crystal; symmetry; case; functional; result
Sr2ScTaS6; P21/c; electrons; HSE06 + SOC; "Seebeck coefficient α for a doping density of 1e+18/cm³ at 900 K -698 μV K⁻¹; Seebeck coefficient α for a doping density of 1e+19/cm³ at 900 K -500 μV K⁻¹; Seebeck coefficient α for a doping density of 1e+20/cm³ at 900 K -304 μV K⁻¹; Seebeck coefficient α for a doping density of 1e+21/cm³ at 900 K -119 μV K⁻¹"
tetragonal In₃AgP₂Se₂; P4̄m2; electrons as charge carriers; HSE06 + SOC; "Seebeck coefficient α for a doping density of 1e+18/cm³ at 900 K -343 μV K⁻¹; Seebeck coefficient α for a doping density of 1e+19/cm³ at 900 K -166 μV K⁻¹"
monoclinic C₂H₆N₄NaO₄P; C2/c; -; r²SCAN+rVV10; "d_NN(N–H) 1.01 Å; d_NN(C–O) 1.25 Å; d_NN(P–O) 1.49 Å; d_NN(Na–O) 2.29 Å"
4H-silicon carbide; P6₃mc; -; r²SCAN; "average linear TEC at T = 1000 K 5.1 ×10⁻⁶ K⁻¹; average linear TEC at T = 1300 K 5.2 ×10⁻⁶ K⁻¹"